## yttrium hydride oxide in Pnma
hybrid DFT (HSE06) results
theoretical least direct gap: 4.74 eV

## magnesium indium selenide in P-42m
hybrid DFT (HSE06) results
theoretical least direct gap: 2.03 eV